First-principles data

amorphous In-Ga-Zn oxide (In:Ga:Zn = 1:3:6), Zn atom (bonded to 3 O and 1 H; to 4 O without the defect; 1.77 Å from the defect) at an O vacancy holding one H (charge +1; as H on metal; the missing O was bonded to 1 Ga and 3 Zn; nearest metals Ga at 1.7 Å, Zn at 2.0 Å, Zn at 2.1 Å, Zn at 2.6 Å and Zn at 3.4 Å) / LAK on r²SCAN geometries (remark: such values missed their lab check; a learned potential made the glass; the sign means little, as η is near 1) / ⁶⁷Zn quadrupole coupling constant (C_Q): -26.9 MHz
a-GaZnO (Ga:Zn = 1:5), Zn atom (bonded to 4 O at 1.95 to 1.99 Å) (the lower in coupling of 2 such), non-defective cell, melt-quench realization 7 / r²SCAN with semicore states (remark: such values missed their lab check; a learned potential made the glass) / ⁶⁷Zn quadrupole coupling constant (C_Q): 13.1 MHz